Ba3Sr2Au4Zn2 in P-3m1 was studied in r²SCAN+rVV10, where its elastic stiffness constant C11 equals 49.1 GPa, its elastic stiffness constant C12 equals 35.2 GPa, its elastic stiffness constant C13 equals 23.7 GPa, its elastic stiffness constant C33 equals 31.3 GPa, its elastic stiffness constant C44 equals 13.2 GPa and its elastic stiffness constant C14 equals 1.4 GPa.
Within r2SCAN meta-GGA, PdPt2Zn in P21/m is found to have a N(EF) with SOC of 0.70 per eV per atom.
Within r2SCAN meta-GGA, Sr2Mg2Ni15 in R-3m is found to have a mean Bader effective charge QB of Sr of 1.29 e, a mean Bader effective charge QB of Mg of 1.56 e and a mean Bader effective charge QB of Ni of -0.38 e.
Within r2SCAN meta-GGA, ScTiCu4Al2 in P4/mmm is found to have a Sc 3d PDOS at EF (states/eV/Sc atom) of 0.42, a Ti 3d PDOS at EF (states/eV/Ti atom) of 0.65, a Cu 3d PDOS at EF (states/eV/Cu atom) of 0.064 and an Al 3p PDOS at EF (states/eV/Al atom) of 0.18.
Within r²SCAN shifted to the HSE06 gap, Rb2Pd3ZrS6 in Fmmm is found to have a n(0) of 2.52, an ε_inf of 6.35, an index of refraction at 589 nm of 2.81, a long-wavelength refractive-index anisotropy of 0.201, a Δn(589 nm) of 0.333 and a direct-transition absorption onset at α = 1 × 10⁴ cm⁻¹ of 2.70 eV.
Within r2SCAN meta-GGA, FeZnSb2 in P-3m1 is found to have an interband ε2 at 3 eV of 17 and an interband ε2 at 5 eV of 7.4.
Within r2SCAN meta-GGA, Sc6Cu5Zn in Cmmm is found to have an interband ε2 at 3 eV of 8.8 and an interband ε2 at 5 eV of 9.1.
Nb4CuGaC2 in P-6m2 was studied in r2SCAN meta-GGA, where its mean Bader effective charge QB of Nb equals 1.32 e, its mean Bader effective charge QB of Cu equals -0.85 e, its mean Bader effective charge QB of Ga equals -0.69 e and its mean Bader effective charge QB of C equals -1.88 e.